Simulation summary

Task: estimate the a photovoltaic cell's simulation (drift-diffusion, with HSE06's gap and AMSET on r²SCAN's bands) result for chalcopyrite ZnSiAs2 (I-42d).
Answer: PCE under a 450 nm laser 40.07 %, fill factor under 450 nm laser illumination 86 %, short-circuit current per unit incident power under 450 nm laser illumination 359 mA/W and V_oc under 450 nm laser irradiation 1.30 V

Task: estimate the a photovoltaic cell's simulation (drift-diffusion, with HSE06's gap and AMSET on r²SCAN's bands) result for KSn₃As₃ (Pnma, no. 62).
Answer: PCE under a 450 nm laser 12.55 %, fill factor under 450 nm laser illumination 72 %, short-circuit current per unit incident power under 450 nm laser illumination 363 mA/W and V_oc under 450 nm laser irradiation 0.48 V